Simulation summary

A free-standing 3.01 nm thick (111) film of RuAl in Pm-3m (35 atomic layers, both faces Al-terminated, 300 K, current along [1-21]) was studied in RPBE on rescaled r²SCAN geometries (remark: not checked against measurements), where its ballistic conductance per width (Fermi level shifted by -0.2 eV) equals 39.0 G₀/nm, its ballistic conductance per width (Fermi level shifted by -0.1 eV) equals 35.3 G₀/nm, its ballistic conductance per width (Fermi level shifted by +0.1 eV) equals 31.6 G₀/nm and its ballistic conductance per width (Fermi level shifted by +0.2 eV) equals 27.2 G₀/nm.

Within LDA on r²SCAN+rVV10 geometries, the short-circuited Au/o-Hf0.5Zr0.5O2/Au heterostructure (polar Pca2_1 phase, all layers (111)-oriented) (idealized single-domain stack with sharp interfaces, ordered alloy film of 6 cation planes, its in-plane lattice imposed on cubic close-packed Au, polarization taken as the change from cubic fluorite) (remark: the same calculation in HSE06 missed its lab check; the electrode is strained by up to 7.2%; an electrode reconstructed) is found to have an electron barrier (interface that the polarization points away from) of 2.19 eV, an electron barrier (interface that the polarization points toward) of 1.85 eV, a hole barrier (interface that the polarization points away from) of 1.79 eV and a hole barrier (interface that the polarization points toward) of 2.13 eV.

Ni2Si in #62 was studied in r²SCAN+rVV10//rev-vdW-DF2 (remark: not checked against measurements), where its harmonic free energy of formation at 200 °C equals -0.546 eV/atom, its harmonic free energy of formation at 300 °C equals -0.548 eV/atom and its harmonic free energy of formation at 400 °C equals -0.549 eV/atom.

the thermal ALD cycle Ru(tmm)(CO)3 / purge / HCOOH / purge for Ru on Ru(10-11) (doses: 10 Pa for 2 s then 100 Pa for 10 s, with 5 s purges, tmm: trimethylenemethane) was studied in a mean-field microkinetic model on rev-vdW-DF2 (worse than guessing on published processes) (remark: this model missed its lab check; the model has no sink for the precursor's carbon, so any that stays limits growth; the precursor may go on decomposing, so the real window may end far lower; the film may be impure; near this end, the cycles swing, perhaps falsely, and their mean is taken), where its lowest temperature of the ALD window (scanned from 50 to 400 °C) equals 325 °C.

a free-standing (101) film of 8 cation layers cut from polar orthorhombic (Pca21) HfO2 (polar axis c, with 1 HF taken up on each face per 36 Å² cell) was studied in one-shot HSE06 on r²SCAN+rVV10 orbitals and geometries (remark: not checked against measurements; sensitive to the arrangement of H; the k-mesh can miss a band edge), where its electron affinity (from the bulk band edge, polarization's positive face) equals 1.20 eV and its electron affinity (from the bulk band edge, polarization's negative face) equals 3.81 eV.

The 14 O atoms (those within 4 Å of the defect) at interstitial H (charge -1; as H on metal; nearest metals Ga at 1.6 Å, Ga at 2.4 Å, Zn at 2.4 Å, Ga at 2.8 Å and Zn at 2.9 Å) in non-crystalline In–Ga–Zn oxide with [In]:[Ga]:[Zn] = 1:3:2 was studied in r²SCAN (remark: not checked against measurements; a learned potential made the glass; usually not the lowest form at this charge; includes a lasting rearrangement of the glass; without the cell's charged background, about 0.2 eV higher per unit of positive charge), where its mean initial-state O 1s binding-energy shift (relative to the same atoms without the defect) equals 0.03 eV.

Within rev-vdW-DF2, the band of the Ge-H stretch of GeH bonded to three Si (mixed with the Ge-H stretch of GeH bonded to Ge and two Si; one mode per cell) on hydrogen-terminated Si0.5Ge0.5(100) (2×1 reconstruction, one hydrogen atom at each end of every dimer) (1.2 nm² per periodic cell) (remark: one random arrangement of the alloy) is found to have a harmonic wavenumber of 1980 cm-1.

Al at the Si position adjacent to the Cu interstitial in α-quartz SiO2 in #154 (charge -1, spin 1/2, about C2 symmetry, nucleus: Cu with 2 O at 2.07 Å and 1 Si at 2.30 Å, part of the defect and with the most spin) was studied in DD-PBE0 on HSE06 geometries (remark: not checked against measurements; this charge is never the stable one), where its quadrupole coupling eQVzz/h of ⁶³Cu equals -36.4 MHz.

An O atom (bonded to 2 In and 2 Zn; 3.40 Å from the defect) at interstitial H (charge +1; as a hydroxyl; nearest metals Zn at 2.3 Å, Zn at 2.6 Å, Zn at 2.7 Å, In at 2.8 Å and In at 2.8 Å) in amorphous In-Ga-Zn oxide (In:Ga:Zn = 4:2:3) was studied in r²SCAN (remark: such values missed their lab check; a learned potential made the glass; the sign means little, as η is near 1), where its quadrupole coupling C_Q of ¹⁷O equals 2.91 MHz and its field-gradient asymmetry η equals 0.92.

Within ωB97M-V//ωB97X-D3(BJ), gaseous PbF3 (name: lead trifluoride) (remark: not checked against measurements) is found to have a vertical ionization energy of 11.85 eV, an adiabatic ionization energy of 10.88 eV, a vertical electron affinity of 4.46 eV, an adiabatic electron affinity of 5.00 eV and an anion vertical detachment energy of 5.39 eV.

Iridium-on-aluminum-site plus aluminum monovacancy pair in IrAl in #221 was studied in r²SCAN (remark: not checked against measurements), where its migration volume equals 7.3 Å³ and its magnitude of the saddle's imaginary frequency equals 5.0 THz.

gaseous MoF2(OH) (name: difluoro(hydroxo)molybdenum) was studied in PBE0-D3(BJ)//ωB97X-D3(BJ) (remark: the doublet is spin-contaminated, so the true gap may differ much), where its electronic energy of the doublet relative to the quartet equals 0.63 eV.

Within r²SCAN+rVV10, the reaction N-H* + MoOF4 → N-MoOF3* + HF at a full inhibitor layer of acetic acid (bound by AcOH + NH2* → C2H3O2* + NH3; 4.3 per nm²) on amorphous Si3N4 with 4.3×10¹⁴ cm⁻² NH2 and 4.3×10¹⁴ cm⁻² NH (in-plane cell area 1.16 nm²) (remark: not checked against measurements; a structure isn't fully relaxed; from a constrained structure, not a true saddle; its edge-sharing tetrahedra may be unusually reactive; one patch of a glass that a learned potential made; the slab has a lower form) is found to have a transition-state energy (relative to the separated reactants) of 0.03 eV, an activation barrier (from the adsorbed state) of 1.30 eV and a shift of the transition-state energy by the inhibitor (inhibited less uninhibited surface, each at its best site) of 0.70 eV.

H2O + SiF2(OH)2 → HF + SiF(OH)3 (in water) (undissociated solutes at 1 mol L⁻¹ in pure water, no explicit solvent molecules) was studied in LC-ωPBE-D3(BJ)/SMD//B3LYP-D4 (remark: checked against only a few measurements; the continuum hydrates HF too weakly), where its Gibbs energy of reaction at 25 °C equals 27.3 kJ/mol.

Within HSE, S on Si's site in 4H-SiC in P63mc (in its lowest form at each charge) (remark: the same atoms are lower as another defect; not checked against measurements) is found to have a transition level above the valence band top at a hydrostatic volume change of -1.5% (+2/+1) of 2.155 eV, a transition level above the valence band top at a hydrostatic volume change of +1.5% (+2/+1) of 1.941 eV, a transition level above the valence band top at +2% biaxial strain in the (001) plane (+2/+1) of 1.597 eV, a transition level above the valence band top at -1% strain under uniaxial stress along [100] in the most favourable orientation (+2/+1) of 1.984 eV and a transition level above the valence band top at +1% strain under uniaxial stress along [100] in the most favourable orientation (+2/+1) of 1.906 eV.

gas-phase CF2BrCF2Br fragmenting into CF2BrCFBr and atomic fluorine (parent molecule: 1,2-dibromotetrafluoroethane) was studied in r²SCAN-D4//ωB97X-D3(BJ) (remark: not checked against measurements), where its bond dissociation energy at 0 K equals 4.73 eV.

polar orthorhombic Hf0.5Zr0.5O2 (space group 29) with cation-site Er at 12.5% and compensating O vacancies on 3.12% of the O sublattice (σ = 0, one Hf14Zr14Er4O62 SQS supercell, coherent polarization reversal with polar/spacer layer exchange) was studied in r²SCAN (remark: not checked against measurements), where its switching barrier equals 37.3 meV per formula unit, its energy of the reversed state relative to the start, with the dopants left in place equals 37.1 meV per formula unit and its spontaneous polarization (half the charge switched along c) equals 36.9 μC/cm².

Al0.67Sc0.33N (wurtzite), B content 8.33% of cation sites ((0001)-oriented film at -1% biaxial strain, single Al28Sc16B4N48 special quasirandom structure) was studied in r²SCAN (remark: the same calculation in r2SCAN+rVV10 missed its lab check), where its electromechanical coupling kt² equals 9.8 %.

Within LDA on r²SCAN geometries, the intrinsic-type stacking fault on the (111) plane of Si in #227 (p-type, carrier concentration 10×10²⁰ cm⁻³) (remark: not checked against measurements) is found to have a fault energy of 25.9 mJ/m².

Within scalar-relativistic MP2, an isolated neutral K–Se atom pair (lowest state found, impact parameter b = 0, vs. Ecm) (remark: not checked against measurements) is found to have a distance of closest approach (at 1000 eV) of 0.532 Å.

Within HSE06 on r²SCAN+rVV10 geometries, the 2-cation-layer free-standing (0001) slab of hexagonal wurtzite AlN (P63mc) (bare, faces named by its polarization as cut) (remark: not checked against measurements; the film left that phase as it relaxed, and what it became depends on the search) is found to have an excess energy per surface area (mean of both faces, relative to the crystal) of 1.333 J/m², an energy relative to the bulk wurtzite (P63mc) phase of 693.0 meV per cation and a vacuum level at the polarization's positive face minus that at its negative face of 0.00 eV.

Within transition-state theory on r²SCAN+rVV10, the reaction C6H17N2Si* + H2O → SiMe2(NMe2)2 + OH* at a full inhibitor layer of bis(dimethylamino)dimethylsilane (bound by SiMe2(NMe2)2 → SiC6H17N2* + ½ H2; 0.7 per nm²) on bare Co(0001) (1.47 nm² cell, gas at 10 Pa) (remark: this method missed its lab check on layers' densities and losses) is found to have a log10 of the net rate per site in s⁻¹, ignoring competing reactions (150 °C) of -4.8, a log10 of the net rate per site in s⁻¹, ignoring competing reactions (250 °C) of -3.7, a log10 of the net rate per site in s⁻¹, ignoring competing reactions (350 °C) of -3.0 and a log10 of the net rate per site in s⁻¹, ignoring competing reactions (450 °C) of -2.4.

the gas-phase dissociation CrO2H(OiPr) → CrO2H + OiPr was studied in PBE0-D3(BJ)//ωB97X-D3(BJ) (remark: not checked against measurements; the double hybrid and the other functionals disagree), where its bond dissociation energy at 0 K equals 3.53 eV.

gaseous Si(SiMe3)F3 was studied in PBE0-D3(BJ), where its Si-Si distance (centre to ligand) equals 2.338 Å, its Si-F distance (centre to ligand) equals 1.589 Å, its intrinsic atomic orbital charge on the central Si equals 1.62 e and its Bader charge on the central Si equals 1.97 e.

Within r²SCAN ΔSCF on r²SCAN+rVV10 geometries, a C atom (in C2H6NSn; bonded to 3 H and N) of reacted Sn(NMe2)4 (split into C2H6NSn (on Si and Ti), 2 × C2H6N (on Ti) and C2H6N (on Si)) on clean C54-TiSi2(001) (adsorbed at an areal density of 0.64/nm²) (remark: not checked against measurements; the thin slab distorts; the surface is metastable, as it has a lower form; other products may be lower) is found to have an initial-state part of the C 1s shift (relative to C bonded to 3 H and N in gaseous Sn(NMe2)4, after adding the adsorbate-free surface's work function) of 0.47 eV.

Within rev-vdW-DF2, the reaction MoH2Cp2* → MoHCp2* + H* on Mo(110) precovered with 4.6 NH per nm² (slab cell with a surface area of 1.75 nm²) (remark: this method missed its lab check on clean surfaces' barriers; the clean surface's value is doubtful) is found to have an energy of the transition state less that on the clean surface, both relative to the gas of 0.55 eV.

Within r²SCAN, Ru at the Zr position in monoclinic ZrO2 (N↑ − N↓ equivalent to 2 μB at q = 0 and 1 μB at q = -1) (remark: from an extrapolated curve; such barriers missed their lab check, and real ones can be far lower) is found to have a classical capture barrier from the configuration-coordinate curves (electron capture at charge 0) of 0.48 eV.

The reaction WCl5 → WCl4* + Cl* on a-Al2O3 slab with 7.2 surface OH per nm² (cell footprint 1.11 nm², gas pressure set to 10 Pa) was studied in transition-state theory on HSE06-D3(BJ)//r²SCAN+rVV10 (remark: r2SCAN+rVV10 missed its lab check on sticking probabilities; a higher saddle may lie on the way; an unconfirmed saddle; includes a surface proton's move; one patch of a glass that a learned potential made; other bonds change too; the adsorbed molecule has a nearly broken bond; the product can fall back, so it assumes a further step that takes 1 s; the product is barely a minimum; the slab has a lower form; with estimated vibrations), where its log10 of the net rate per site in s⁻¹, ignoring competing reactions (150 °C) equals -4.0, its log10 of the net rate per site in s⁻¹, ignoring competing reactions (250 °C) equals -3.1, its log10 of the net rate per site in s⁻¹, ignoring competing reactions (350 °C) equals -2.5 and its log10 of the net rate per site in s⁻¹, ignoring competing reactions (450 °C) equals -2.1.

Within r²SCAN with semicore states, an O atom (bonded to 3 In and 1 Zn at 2.05 to 2.16 Å) in a-In-Zn-O (cation ratio In:Zn = 5:1) (defect-free, melt-quenched sample 1) (remark: such values missed their lab check; a learned potential made the glass) is found to have a quadrupole coupling C_Q of ¹⁷O of -1.68 MHz.

the reaction 13/3 Al(CH3)3(g) + TiF4(g) → Al3Ti(s) + 4/3 AlF3(g) + 13/2 C2H6(g) was studied in r²SCAN+rVV10//rev-vdW-DF2 (remark: this method missed its lab check, putting depositions too far uphill), where its electronic reaction energy equals -5.10 eV, its reaction free energy with each gas at 1 bar (200 °C) equals -4.58 eV, its reaction free energy with each gas at 1 bar (300 °C) equals -4.57 eV and its reaction free energy with each gas at 1 bar (400 °C) equals -4.54 eV.

the reaction Ir(hfac)* → Ir(CF3C(O)CC(CF3)O)* + H* on Ir(211) (hfac: hexafluoroacetylacetonate) was studied in harmonic transition-state theory on RPBE//rev-vdW-DF2, where its log10 of the forward rate constant in s⁻¹ (200 °C) equals 7.0, its log10 of the forward rate constant in s⁻¹ (300 °C) equals 8.1, its log10 of the forward rate constant in s⁻¹ (400 °C) equals 9.0 and its log10 of the backward rate constant in s⁻¹ (300 °C, per site at unit coverages) equals 4.1.

Within r²SCAN, H interstitial near the nitrided SiO2/4H-SiC interface on the polar (0001) and (000-1) faces (1.9 Å into the a-SiO2 film from interface 1 (Si-polar 4H-SiC(0001) in contact with nitrided SiO2), 1-fold N-coordinated at charge +1, 1-fold Si-coordinated at charge -1) (remark: one site in one model; the same calculation in HSE06 missed its lab check) is found to have a transition level above valence band of 4H-SiC (+1/-1) of 1.83 eV.